First-principles data

Compound & Space group & System & Method & Result \\
\hline
cubic ZrH$_{2}$ & - & - & DFT-PBE & electronic density of states near the Fermi level (within about 0.2 eV) 0.469 states/eV per atom; mean carrier speed at the Fermi energy 2.557 10⁵ m/s \\
AuBiAsBr & R3m & - & DFT (LDA) & electronic density of states near the Fermi level (within about 0.2 eV) 0.131 states/eV per atom \\
SnCdPtCa & Amm2 & +1.5% biaxial strain in the (010) plane & DFT-PBEsol & electronic density of states near the Fermi level (within about 0.2 eV) 0.365 states/eV per atom; energy difference ΔE with respect to the unstrained lattice 3.195 meV per atom; avg. in-plane stress (+ = tension) 1.514 GPa \\
PbSi$_{2}$C$_{2}$Sn & P3m1 & - & DFT-PBE & electronic density of states near the Fermi level (within about 0.2 eV) 0.281 states/eV per atom \\